- amorphous In-Ga-Zn oxide (In:Ga:Zn = 2:1:3), Zn atom (neighbours O at 1.92, 1.96 and 1.99 Å; H at 1.65 Å; nearest metal Zn at 2.59 Å; 1.65 Å from the defect) at interstitial H (charge -1; as H on metal; nearest metals Zn at 1.6 Å, Zn at 1.7 Å, Ga at 2.5 Å, Zn at 2.5 Å and Ga at 3.0 Å): LAK ΔSCF on r²SCAN geometries (remark: not checked against measurements; a learned potential made the glass; usually not the lowest form at this charge; without the cell's charged background, about 0.2 eV higher per unit of positive charge) ΔBE(Zn 2p) relative to the Zn mean in the defect-free film 0.20 eV
- WC (P-6m2), WC-type structure, in shear on (0001) along [2-1-10], other stresses relaxed: DFT (r2SCAN) lowest vibrational frequency of a small supercell strained 14% in shear (rigid translations removed, imaginary shown as negative) 3.85 THz
- amorphous oxide of In and Zn in the atomic ratio 1:2, Zn atom (bonded to 4 O at 1.90 to 2.15 Å), pristine, quenched model 5: r²SCAN with semicore states (remark: such values missed their lab check; a learned potential made the glass) nuclear quadrupole coupling constant C_Q of ⁶⁷Zn 31.0 MHz
- bare (0001) surface of β-Si3N4 in a reconstructed form, one impact of a neutral 50 eV Ar atom, 0° off-normal, 0 K slab, initial line of flight 0.67 Å from N (z = 0.5 Å) and 1.64 Å from Si (z = 0.9 Å), depth z positive into the slab from the outermost host atom: r²SCAN molecular dynamics (remark: one trajectory, not a mean) projectile's kinetic energy 31.3 fs into the simulation 18.86 eV, projectile's kinetic energy 58.4 fs into the simulation 2.64 eV, projectile's kinetic energy 127.4 fs into the simulation 4.17 eV, projectile's kinetic energy 168.5 fs into the simulation 5.11 eV, projectile's kinetic energy 207.4 fs into the simulation 5.48 eV
- amorphous oxide with a metal composition of In:Ga:Zn = 2:1:2, O atom (bonded to 1 In, 1 Ga and 2 Zn; 3.38 Å from the defect) at interstitial H (charge -1; as a hydroxyl; nearest metals In at 2.7 Å, Zn at 2.7 Å, Zn at 2.7 Å, Ga at 2.9 Å and Zn at 3.0 Å): DFT (r2SCAN) (remark: such values missed their lab check; a learned potential made the glass; metals trap two of the electrons, and in HSE06 such forms are almost never as stable as charge +1; includes a lasting rearrangement of the glass) nuclear quadrupole coupling constant C_Q of ¹⁷O -3.73 MHz, asymmetry parameter of the nuclear quadrupole interaction 0.38
- InN (P63mc), wurtzite structure, in tension along [0001], other stresses relaxed: DFT (PBEsol) (remark: not checked against measurements) nominal tensile strain at the stress maximum 16.5 %
- clean (10-10)-oriented GaN surface, reaction AsH3(g) → AsH2* + H* (dissociative adsorption; AsH2 goes to the Ga atom and H to the N atom) at two top atoms that face each other across a trough (bare Ga and bare N), 1.32 nm² surface cell: r²SCAN+rVV10 QTAIM (Bader) charge of the reacting Ga atom at the transition state 1.53 e, QTAIM (Bader) charge of the reacting N atom at the transition state -1.57 e, QTAIM (Bader) charge of the reacting As atom at the transition state 0.51 e, QTAIM (Bader) charge of the reacting H atom at the transition state 0.03 e
- the reaction Al(CH3)3* + PtF6* → Al(CH3)3F* + PtF5* on Pt(111): rev-vdW-DF2 (remark: this method missed its lab check; a bond is so stretched that an adsorbate may be little more than its pieces; only an estimate, as no saddle converged; the top lies below the separated reactants or products) activation energy Ea (reference: reactants adsorbed separately) -0.12 eV
- amorphous oxide with a metal composition of In:Ga:Zn = 2:1:1, Ga atom (neighbours O at 1.82, 1.88, 1.91 and 1.94 Å; nearest metal Zn at 2.89 Å; 2.55 Å from the defect) at interstitial H (charge +1; as a hydroxyl; nearest metals In at 2.5 Å, In at 2.5 Å, Ga at 2.5 Å, Ga at 2.5 Å and In at 2.9 Å): LAK on r²SCAN geometries (remark: such values missed their lab check; a learned potential made the glass) ⁷¹Ga quadrupolar coupling constant C_Q -22.3 MHz, asymmetry parameter of the nuclear quadrupole interaction 0.28
- bare Ir(111), W atom (bonded to 5 Cl, and to 3 Ir of the surface) of intact adsorbed WCl5, coverage 0.98 per nm²: PBEsol ΔSCF on r²SCAN+rVV10 geometries (remark: its lab check passed, but had no case like this; its calibration, in a metal, may not carry over; about the mean of a spin-split line; less sure for a transition metal in a compound) BE(W 4f7/2) relative to the Fermi edge with single-line experimental calibration 32.38 eV
- amorphous oxide of In and Ga in the atomic ratio 2:1, O atom (bonded to 3 In and 1 Ga; 3.13 Å from the defect) at interstitial H (charge +1; as a hydroxyl; nearest metals In at 2.5 Å, In at 2.5 Å, In at 2.6 Å, In at 2.9 Å and Ga at 3.0 Å): DFT (r2SCAN) (remark: not checked against measurements; a learned potential made the glass; without the cell's charged background, about 0.2 eV higher per unit of positive charge; with the core hole its sign may differ) initial-state chemical shift of the O 1s binding energy from its mean in the defect-free film -0.21 eV, ΔEB(O 1s, initial state) with respect to the same site in the defect-free cell 0.16 eV
- B diffusion into the Si-terminated NiSi2(111) surface, 2.0 × 10¹⁴ B atoms/cm², migration from the most favorable site no deeper than 2.58 Å to the most favorable one 2.58–5.16 Å deep: RPBE + harmonic transition-state theory on rescaled rev-vdW-DF2 geometries and vibrations (remark: not checked against measurements; a host atom moved far off its site; metastable, as a structure with a displaced host atom lies lower; a lower minimum on the outer side makes the barrier from there higher; the saddle leads to a state with a displaced host atom) log₁₀(k/s⁻¹) at 200 °C 4.2, log₁₀(k/s⁻¹) at 300 °C 5.8, log₁₀(k/s⁻¹) at 400 °C 6.8
- O on N's site with added H near the interface of Si3N4 on the polar faces of Al0.25Ga0.75N, cation-polar (0001) Al0.25Ga0.75N/Si3N4 interface #1, site 4.1 Å into Al0.25Ga0.75N: hybrid DFT (HSE06) (remark: one site in one model; shallow levels aren't counted; the passivant doesn't stay bonded at the defect; its depth differs with its charge) stable charge state at the VBM of Al0.25Ga0.75N 2 e, charge state with the lowest formation energy for EF at the CBM of Al0.25Ga0.75N 0.00 e
- SiO2 on the polar faces of 4H-SiC, Si dangling bond (backed by three C) with N in place of the Si (charge +1; spin moment 1 μB; 1.2 Å into the 4H-SiC from the interface at the Si face (0001) of 4H-SiC; nearest its centre are N at 0.0 Å, C at 1.5 Å and C at 1.5 Å) in a stack: PBEsol on HSE06 geometries (remark: atoms' shifts narrowly missed their lab check; one small model of the interface) defect-induced ΔEB(Si 2p) (initial state, averaged over 2 atoms 3.0 Å from the defect center) 0.64 eV, defect-induced initial-state Si 2p CLS of a single atom at 3.1 Å from the centre of the defect 0.69 eV, defect-induced initial-state Si 2p CLS of a single atom at 3.2 Å from the centre of the defect 0.67 eV, defect-induced initial-state C 1s CLS of a single atom at 3.2 Å from the centre of the defect 0.45 eV, defect-induced initial-state Si 2p CLS of a single atom at 3.3 Å from the centre of the defect 0.78 eV, defect-induced ΔEB(C 1s) (initial state, averaged over 2 atoms 3.3 Å from the defect center) 0.46 eV
- amorphous InGaZnO4 generated with a cooling rate of 3 K/ps, Ga atom (neighbours O at 1.81, 1.93, 1.99 and 2.32 Å; H at 1.68 Å; nearest metal Zn at 3.10 Å; 1.68 Å from the defect) at an O vacancy holding one H (charge 0; as H on metal; the missing O was bonded to 3 Ga; nearest metals Ga at 1.7 Å, Ga at 1.9 Å, Ga at 2.2 Å, Ga at 3.0 Å and Zn at 3.4 Å): HSE06 on r²SCAN geometries (remark: not checked against measurements; a learned potential made the glass; this method's Ga and In couplings were 30 to 70% too small in two measured radicals; the isotropic part lacks core polarization; this form is never the stable one in HSE06) ⁶⁹Ga isotropic hyperfine coupling constant 481 MHz, ⁶⁹Ga principal hyperfine coupling (smallest in magnitude) 452 MHz, ⁶⁹Ga hyperfine principal value (intermediate in magnitude) 452 MHz, principal value of A(⁶⁹Ga) with the largest magnitude 539 MHz
- unmodified palladium (111), ordered monolayer of the amine C6H7N (R-NH2 → RNH2*, R = phenyl), grafting density 4.36 molecules/nm², 2 per simulation cell: rev-vdW-DF2 (remark: not checked against measurements; r2SCAN+rVV10's magnetism here may be an artefact; not every molecule is bonded to the surface) SAM formation energy per molecule vs the unfunctionalized surface and gas-phase precursor (negative if exothermic) -1.10 eV, area-normalized reaction energy with respect to the uncoated substrate and the vapor (negative values favorable) -4.8 eV/nm²
- Mn substituted on the Si site at the CoSi2 (fluorite) Σ5 (310)[001] symmetric tilt boundary, 1.12 solute atoms/nm²: PBEsol + Landauer transport (remark: the same calculation in r2SCAN missed its lab check on pure metals' clean boundaries; a lower structure may exist; what a magnetic solute adds depends strongly on the functional; may not be converged) AR_↑ 4.93 fΩ m², spin-down channel area-specific resistance 4.94 fΩ m²
- gaseous PtOBr, name: bromooxoplatinum: binary-encounter-Bethe (BEB) theory on Hartree-Fock orbitals with an ωB97M-V threshold (remark: not checked against measurements; its ionization threshold is unsure; a ground state's spin is unsure; spin-contaminated) 12 eV total electron ionisation (EI) cross-section 0.373 Å²
- fluorinated α-phase Al2O3(0001) with 10.2 F per square nanometre, reaction Al(acac)* + F* + Hacac(g) → Al(acac)2* + HF(g) at a top Al atom (originally bonded to 3 F and 3 O), after surface restructuring, in a cell of 1.37 nm²: r²SCAN+rVV10 (remark: not checked against measurements; crowded by its periodic images; the surface has many rebuilt forms, and lower ones may exist) ΔE_rxn for the ligand-uptake step -0.47 eV
- VN (P-6m2), diffusion of interstitial gold: PBEsol on r²SCAN geometries (remark: not checked against measurements) migration energy in the (001) plane 1.55 eV, 3D migration barrier 1.55 eV, transition-state solution energy of Au, highest saddle, vs. elemental bulk Au 17.25 eV
- a free-standing (101) film of 6 cation layers cut from tetragonal (P42/nmc) Hf0.5Zr0.5O2, indexed on a 3.6 × 3.6 × 5.2 Å cell, Hf and Zr in alternate planes, with 2 H2O taken up on each face, doped with 2 N for O and 1 O vacancy per 45 Å² cell, dopants in the outermost cation layer at the face with the higher vacuum level before doping: r²SCAN+rVV10 (remark: not checked against measurements; sensitive to the arrangement of H) mean change on doping in the bond vectors of cation layer 1, counted from the face with the higher vacuum level before doping 0.46 angstrom, mean change on doping in the bond vectors of cation layer 2, counted from the face with the higher vacuum level before doping 0.19 angstrom, mean change on doping in the bond vectors of cation layer 3, counted from the face with the higher vacuum level before doping 0.06 angstrom, mean change on doping in the bond vectors of cation layer 4, counted from the face with the higher vacuum level before doping 0.02 angstrom, mean change on doping in the bond vectors of cation layer 5, counted from the face with the higher vacuum level before doping 0.01 angstrom, mean change on doping in the bond vectors of cation layer 6, counted from the face with the higher vacuum level before doping 0.00 angstrom
- 4H-SiC (P63mc), antisite silicon on the carbon sublattice complexed with an oxygen interstitial defect, k configuration on the C sublattice, M(q = +3) = 1 μ_B, M(q = +2) = 0 μ_B: DD-r²SCAN (remark: one charge is never the lowest (negative U); such values missed their lab check) ΔE_rel at q = +3, initial geometry q = +2 0.50 eV, electron–phonon coupling strength (Huang–Rhys factor) in charge state +3, from the geometry of charge state +2 10, effective phonon frequency ħΩ for charge state +3 in the +3/+2 configuration coordinate diagram 42 meV, ΔE_rel at q = +2, initial geometry q = +3 0.56 eV, electron–phonon coupling strength (Huang–Rhys factor) in charge state +2, from the geometry of charge state +3 11, effective phonon frequency ħΩ for charge state +2 in the +3/+2 configuration coordinate diagram 44 meV
- reconstructed amorphous SiO2 with F, one impact of a neutral 50 eV Ar atom, 0 K slab, normal-incidence trajectory whose line lies 0.56 Å from F 1.4 Å under the top and 0.92 Å from Si 2.3 Å under the top, taken at the projectile's force maximum: r²SCAN molecular dynamics (remark: the slab is thin for this impact; one trajectory, not a mean; a learned potential made the glass) depth of the incident particle beneath the highest host atom (negative when above) 0.38 angstrom
- clean ZnS(110) in the B3 (zinc-blende) structure, etch step *SH + *SH → *S + H2S(g) (H2S forming from SH and a neighbouring SH; once the site has reacted with 2 HCl), 1.22 nm² surface cell: RPBE//r²SCAN+rVV10 (remark: not checked against measurements; a higher saddle may lie on the way; a spin crossing wasn't calculated; other bonds change too; the initial surface may have a lower form; the path doesn't form the gaseous product; the saddle covers only a later part of the step; the saddle covers only part of the step) reverse barrier from the adsorbed products 0.77 eV
- rhombohedral YOF (R-3m), Re on Y's site: DD-RSH-CAM (remark: the carriers may be the host's own; a charge may not be stable) most positive thermodynamically stable charge state 4 e, lowest stable charge state -4 e
- wet HF etch of the Si-O bond in SiH(CH3)2-OSiH3, a cluster representing a silylated oxide or low-k film, 1 M etchant, 3 more waters treated explicitly, associative channel: ωB97M-V/SMD//B3LYP-D4 (remark: this method missed its lab check) activation free energy at 25 °C (largest rise from the reactants or any earlier minimum) 85.9 kJ/mol, log10 of the reaction rate per bond in 1/s from the Eyring equation at 25 °C with 1 M etchant -2.3, base-10 logarithm of the second-order rate constant per bond in L/(mol·s) from the Eyring equation at 25 °C and infinite dilution -2.3
- elementary step *Al(CH3CH(CH2)CH3)2Cl → *Al(CH3CH(CH2)CH3)2 + *Cl over the Al-terminated NiAl (100) facet: rev-vdW-DF2 Al-Cl bond length in the transition state (breaking bond) 3.30 angstrom, magnitude of the imaginary frequency at the transition state in the rigid-slab approximation 51 cm-1, ZPE correction to Ea,fwd -0.01 eV
- amorphous oxide with a metal composition of In:Ga:Zn = 2:3:1, O atom (neighbours Ga at 1.89 Å (which has 4 O), In at 2.08 Å (6 O), In at 2.12 Å (6 O); 3.74 Å from the defect) at interstitial H (charge -1; as H on metal; nearest metals Ga at 1.9 Å, Ga at 2.0 Å, In at 2.0 Å, Zn at 2.6 Å and In at 3.3 Å): LAK on r²SCAN geometries (remark: such values missed their lab check; a learned potential made the glass; usually not the lowest form at this charge) nuclear quadrupole coupling constant C_Q of ¹⁷O 4.09 MHz, asymmetry parameter of the nuclear quadrupole interaction 0.51
- vacant In site close to the coherent, pseudomorphic In0.5Ga0.5As/InP(001) interface, 6.7 Å from the interface 1 plane, in InP, coordinated to 4 P: DFT (r2SCAN) (remark: one site in one model; the defect moves or rebonds away from this site; not converged with the cell's size; the same calculation in HSE06 missed its lab check) defect effective U parameter centered on charge state 0 -0.02 eV, defect effective U parameter centered on charge state -1 -0.49 eV, defect effective U parameter centered on charge state -2 0.22 eV
- elementary step Al(Me-amd)I2* → AlI2* + Me-amd* on the Al-terminated Ni2Al3(10-11) surface, Me-amd: N,N'-dimethylacetamidinate: r²SCAN+rVV10//rev-vdW-DF2 (remark: this method puts whole depositions too far uphill; an adsorbate has partly split) reaction energy relative to isolated adsorbed species, without coadsorbate interactions -0.03 eV
- BaTiO3 perovskite with combined Bi_Ba and K_Ba substitution (1 and 1 per 8 f.u.), minimum-energy configuration among those examined, no residual stress, sp. gr. Cm: r²SCAN+rVV10 (remark: not checked against measurements; functionals give different space groups) average Ti bond length 1.938 angstrom, shortest bond distance involving titanium 1.800 angstrom, effective number of nearest neighbors around Ti 5, maximum Ti displacement from the ideal position 0.27 angstrom, maximum O displacement from the ideal position 0.12 angstrom
- vapor-phase oxidative addition (OA) step Pt(CH2CHCH2)2 + N2H4 → Pt(CH2CHCH2)2(NH2)2: transition-state theory with Eckart tunneling on r²SCAN-D4//ωB97X-D3(BJ) (remark: the same calculation in ωB97M-V missed its lab check on rates; spin-contaminated; may be far slower at low pressure) log₁₀[k∞(100 °C)/(cm³ molec⁻¹ s⁻¹)] -38.5, log₁₀[k∞(200 °C)/(cm³ molec⁻¹ s⁻¹)] -33.3, log₁₀[k∞(300 °C)/(cm³ molec⁻¹ s⁻¹)] -29.8, log₁₀[k∞(400 °C)/(cm³ molec⁻¹ s⁻¹)] -27.3